Tl2Zn3Se2S2 [P-4m2, tetragonal]
functional: r2SCAN+rVV10
enthalpy of formation: -0.72 eV/atom